- trigonal Ca2C3H3Br4 (space group P-3, #147): HSE06 calculated bandgap energy 3.04 eV